Calculated properties

CHC(O)CCHCO on Ir(100) / r²SCAN+rVV10//rev-vdW-DF2 (remark: the same calculation in rev-vdW-DF2 missed its lab check) / formation energy (against CH4(g), H2O(g) and H2(g)) 5.84 eV
CF3CCHC(CF3)O on Al/Cu-terminated θ-CuAl2(101) / optB88-vdW//rev-vdW-DF2 (remark: the same calculation in rev-vdW-DF2 missed its lab check) / formation energy (against H2O(g), CH4(g), HF(g) and H2(g)) 7.37 eV
CH2CH2OH adsorbed on Rh(111) precovered with 1.9 (Cp) per nm², 1.57 nm² cell / RPBE//rev-vdW-DF2 (remark: the same calculation in rev-vdW-DF2 missed its lab check on clean surfaces) / formation energy (against CH4(g), H2O(g) and H2(g)) 2.93 eV